First-principles data

NiIn2 in Fm-3m by LDA → cell volume per atom 18.6 Å³/atom
AuV5 in Cmmm, No. 65 by SevenNet-l3i5 (machine-learned potential) → cell volume per atom 14.2 Å³/atom
ZnMnSi in I4/mmm, No. 139 by GGA-PBEsol → cell volume per atom 13.1 Å³/atom
ordered Sn0.5Si0.5S2 in I-4, No. 82 by HSE → cell volume per atom 25.8 Å³/atom
PdPtSb2 in P-3m1 by r²SCAN → cell volume per atom 20.8 Å³/atom
Ir3CoW2 in R-3m, No. 166 by SevenNet-0 (machine-learned potential) (remark: not the ground state) → cell volume per atom 14.9 Å³/atom
Al3PAsSb in P3m1, No. 156, +2.4% (11-20) biaxial strain by PET-OMat-S (machine-learned potential) → cell volume per atom 25.5 Å³/atom
GeSi6C in R3m, No. 160, ε_[1-100] = +2.4%, uniaxial by HSE → cell volume per atom 18.3 Å³/atom
AgK2Cs3Sb2 in R-3m, No. 166 by GGA-PBEsol → cell volume per atom 40.1 Å³/atom
SnBi2SrO6 in R3, No. 146, pressurized to 4 GPa by GGA-PBEsol → cell volume per atom 14.8 Å³/atom
ordered GaP0.75As0.25 in P3m1, No. 156 by HSE → cell volume per atom 21.0 Å³/atom
Al3WHf2 in R-3m, No. 166 by r2SCAN+SOC → cell volume per atom 17.4 Å³/atom